When CsRbPdF4 [Pmmm] is calculated with HSE06 (remark: without LO-TO splitting), the highest phonon wavenumber at q = 0 (without LO–TO splitting) is 515 cm^-1.